Calculated properties

Sc8P3S4 (space group C2/m) was studied in SCAN, where its mean density of states in a window of roughly ±0.4 eV centred on E_F equals 0.394 states/eV per atom. Neutral iridium on the aluminum site (13-fold site) in Ir₂CoAl₄ (space group R3̄m) (28-atom host supercell) was studied in DFT (r2SCAN), where its mean density of states in a window of roughly ±0.4 eV centred on E_F equals 0.545 states/eV per atom. Within AM05, Ca₂La₂Pd₂CuAg (space group Cm) is found to have a mean density of states in a window of roughly ±0.4 eV centred on E_F of 0.691 states/eV per atom. Bismuth substituting for silicon in tetragonal YSi₂ (1-in-20 replacement) was studied in OFR2, where its mean density of states in a window of roughly ±0.4 eV centred on E_F equals 0.410 states/eV per atom. Zinc substituting for silicon in Zr₆FeSi₂ (space group P31m) (1-in-6 replacement) was studied in DFT (r2SCAN), where its mean density of states in a window of roughly ±0.4 eV centred on E_F equals 1.037 states/eV per atom. A neutral missing molybdenum atom (site 2 of 3) in Mo₃Re₂S₁₀ (space group Cm) (30-atom host supercell) was studied in rVV10 (remark: doubtful: the average over energy may be far from the value at the Fermi level itself, and can even change the other way), where its mean density of states in a window of roughly ±0.4 eV centred on E_F equals 0.209 states/eV per atom. Within r2SCAN+SOC, niobium substituting for germanium in A15 V₃Ge (1-in-8 replacement) is found to have a mean density of states in a window of roughly ±0.4 eV centred on E_F of 1.061 states/eV per atom. Within DFT (r2SCAN), a neutral missing nitrogen atom in Hf₆NO (space group R3̄) (32-atom host supercell) is found to have a mean density of states in a window of roughly ±0.4 eV centred on E_F of 0.465 states/eV per atom. A neutral missing palladium atom in Ti₂PdN (space group R3̄m) (28-atom host supercell) was studied in DFT (r2SCAN) (remark: doubtful: the average over energy may be far from the value at the Fermi level itself, and can even change the other way), where its mean density of states in a window of roughly ±0.4 eV centred on E_F equals 0.659 states/eV per atom. Indium substituting for tantalum in CuAl2-type Ta₂Ni (1-in-16 replacement) was studied in hybrid DFT (HSE06), where its mean density of states in a window of roughly ±0.4 eV centred on E_F equals 0.646 states/eV per atom. Within hybrid DFT (HSE06), neutral tin on the copper site (site 1 of 2) in AgCu₄AuSn₂ (space group Amm2) (32-atom host supercell) is found to have a mean density of states in a window of roughly ±0.4 eV centred on E_F of 0.216 states/eV per atom. Within MN15-L, Sc₂BiTe (space group R3̄m) is found to have a mean density of states in a window of roughly ±0.4 eV centred on E_F of 0.512 states/eV per atom. Copper substituting for magnesium in Mg₂In₉Sn (space group P4/mmm) (1-in-4 replacement) was studied in optPBE-vdW, where its mean density of states in a window of roughly ±0.4 eV centred on E_F equals 0.435 states/eV per atom. Within DFT (r2SCAN), Ta3Mo (space group I4/mmm) is found to have a mean density of states in a window of roughly ±0.4 eV centred on E_F of 1.034 states/eV per atom. A neutral missing carbon atom (site 2 of 4) in NbTi₅C₆ (space group P2/m) (24-atom host supercell) was studied in TM, where its mean density of states in a window of roughly ±0.4 eV centred on E_F equals 0.263 states/eV per atom. A neutral missing lanthanum atom in La₂Ni₂Ga (space group Cmmm) (30-atom host supercell) was studied in DFT-PBEsol, where its mean density of states in a window of roughly ±0.4 eV centred on E_F equals 0.769 states/eV per atom.